Calculated properties

PBEsol run on Ti5Pt3 in Cmmm, Zn substituting for Pt (next to 4 Pt and 8 Ti), 1 in 12 finished: mean density of states in a window of roughly ±0.4 eV centred on E_F = 1.223 states/eV per atom
r²SCAN run on PdIn in #191, Mg substituting for In (site 2 of 2), 1 in every 18 substituted finished: mean density of states in a window of roughly ±0.4 eV centred on E_F = 0.379 states/eV per atom
r²SCAN run on SrRh4Ga6 in #187, neutral interstitial Sr, supercell size: 33 atoms finished: mean density of states in a window of roughly ±0.4 eV centred on E_F = 0.389 states/eV per atom
optPBE-vdW run on Sc6Ge2PS3 in #12 finished: mean density of states in a window of roughly ±0.4 eV centred on E_F = 0.266 states/eV per atom
PBEsol run on Y5Pd4In in #123, La substituting for Y (14-fold site), 1 in every 20 substituted finished: mean density of states in a window of roughly ±0.4 eV centred on E_F = 0.683 states/eV per atom
OFR2 run on 1T-VSe2 in P-3m1 finished: mean density of states in a window of roughly ±0.4 eV centred on E_F = 0.688 states/eV per atom, spin polarisation of the electronic states near the Fermi level = 68.01 %, largest local magnetic moment (spin contribution) = 1.221 μB
r²SCAN run on C15 TaV2 in #227, Pb substituting for vanadium, 1 in every 16 substituted finished: mean density of states in a window of roughly ±0.4 eV centred on E_F = 0.857 states/eV per atom
r2SCAN+rVV10 run on Ca4Cu in #9, Zn substituting for Cu, 1 in every 6 substituted finished: mean density of states in a window of roughly ±0.4 eV centred on E_F = 0.875 states/eV per atom
HSE06 run on BaPdGa in #194 finished: mean density of states in a window of roughly ±0.4 eV centred on E_F = 0.665 states/eV per atom
PBEsol run on La2Ni4InGa3 in #115 finished: mean density of states in a window of roughly ±0.4 eV centred on E_F = 0.760 states/eV per atom
HSE06 run on Ir5In3 in #65, Zn substituting for In (next to 2 In and 10 Ir), 8.33% Zn substitution finished: mean density of states in a window of roughly ±0.4 eV centred on E_F = 0.500 states/eV per atom
r²SCAN run on Ta4Pt in #87, Ni substituting for Pt, 1 in every 5 substituted finished: mean density of states in a window of roughly ±0.4 eV centred on E_F = 0.761 states/eV per atom
PBEsol run on CaIrO4 in #14, Ru substituting for Ir, 1 in every 4 substituted finished: mean density of states in a window of roughly ±0.4 eV centred on E_F = 0.664 states/eV per atom
HSE06 run on CoAg2Cu in #25, Mn substituting for Cu, 25% Mn substitution (remark: doubtful: the cells may be in different spin or electronic states, so their differences needn't come from the stated change) finished: mean density of states in a window of roughly ±0.4 eV centred on E_F = 0.268 states/eV per atom, spin polarisation of the electronic states near the Fermi level = -9.59 %, total spin magnetic moment of the cell = 12.62 μB
PBEsol run on Hf5Se4 in I4/m finished: mean density of states in a window of roughly ±0.4 eV centred on E_F = 0.490 states/eV per atom
PBEsol run on Ca2Pt4Al3Si in #115, Ga substituting for Al (5-fold site), 1 in every 12 substituted finished: mean density of states in a window of roughly ±0.4 eV centred on E_F = 0.462 states/eV per atom
LDA run on 1T'-TaTe2 in #12, Ti substituting for Ta (site 1 of 2), 1 in every 9 substituted finished: mean density of states in a window of roughly ±0.4 eV centred on E_F = 0.461 states/eV per atom
LDA run on Ba2Au3Sn4As in #115, neutral vacancy on the Ba sublattice, supercell size: 30 atoms finished: mean density of states in a window of roughly ±0.4 eV centred on E_F = 0.452 states/eV per atom
r²SCAN run on La5Pd2Au in #140, neutral vacancy on the La sublattice (12-fold site), supercell size: 32 atoms finished: mean density of states in a window of roughly ±0.4 eV centred on E_F = 1.092 states/eV per atom
HISS run on ZrTi3C2S2 in #156, neutral C-on-S antisite defect (next to 6 Ti), supercell size: 32 atoms finished: mean density of states in a window of roughly ±0.4 eV centred on E_F = 0.228 states/eV per atom
LDA run on RhNiP in #129, Cu substituting for Ni, 1 in every 8 substituted (remark: doubtful) finished: mean density of states in a window of roughly ±0.4 eV centred on E_F = 0.245 states/eV per atom
WC run on TaNb7P8 in #35 finished: mean density of states in a window of roughly ±0.4 eV centred on E_F = 0.256 states/eV per atom
LAK run on TaWMo2Se8 in P-6m2 finished: mean density of states in a window of roughly ±0.4 eV centred on E_F = 0.193 states/eV per atom
HISS run on CaCu2O3 in #59, La substituting for Ca, 1 in every 8 substituted finished: mean density of states in a window of roughly ±0.4 eV centred on E_F = 0.213 states/eV per atom